BaCa₂MgSi₂O₈ [P-3, No. 147], Li_Ca defect | HSE (remark: further charges may be stable) | E(0/-1) - E_VBM: 0.85 eV | E_CBM - E(0/-1): 6.08 eV
CuGa₂AsTe₂ [I-4m2, No. 119], V_As defect | DD-RSH-CAM | E(+1/-1) - E_VBM: 0.22 eV | E_CBM - E(+1/-1): 0.95 eV | E(-1/-3) - E_VBM: 1.15 eV | E_CBM - E(-1/-3): 0.03 eV
Ca₃Ga₂P₄ [C2/c, No. 15], V_Ga defect | HSE | E(-1/-3) - E_VBM: 0.80 eV | E_CBM - E(-1/-3): 0.88 eV
Mg2NF [I41/amd], V on Mg's site | HSE | E(+3/+2) - E_VBM: 0.08 eV | E_CBM - E(+3/+2): 3.52 eV | E(+2/+1) - E_VBM: 1.70 eV | E_CBM - E(+2/+1): 1.90 eV | E(+1/0) - E_VBM: 2.44 eV | E_CBM - E(+1/0): 1.16 eV
monoclinic HfO2 [P21/c], Lu on Hf's site next to Mg on Hf's site | r²SCAN (remark: the host may rearrange around Lu_Hf–Mg_Hf(0); the host may rearrange around Lu_Hf–Mg_Hf(-1)) | E(0/-1) - E_VBM: 0.36 eV
BaMg₂Bi₂ [P-3m1, No. 164], Biᵢ defect | r2SCAN+rVV10 with HSE06 band edges (remark: further charges may be stable) | E(+3/+2) - E_VBM: 0.13 eV | E_CBM - E(+3/+2): 0.99 eV | E(+2/+1) - E_VBM: 0.36 eV | E_CBM - E(+2/+1): 0.76 eV | E(+1/0) - E_VBM: 0.74 eV | E_CBM - E(+1/0): 0.38 eV
ordered In₀.₂₅Al₀.₇₅Sb [P-43m, No. 215], Alᵢ defect | r2SCAN+rVV10 with HSE06 band edges (remark: further charges may be stable) | E(+3/+2) - E_VBM: 0.08 eV | E_CBM - E(+3/+2): 1.43 eV | E(+2/+1) - E_VBM: 0.34 eV | E_CBM - E(+2/+1): 1.16 eV | E(+1/0) - E_VBM: 1.48 eV | E_CBM - E(+1/0): 0.03 eV
CuScS2 [P3m1], N on S's site, site 1a at 0 0 0.62 | HSE | E(0/-1) - E_VBM: 0.03 eV | E_CBM - E(0/-1): 1.86 eV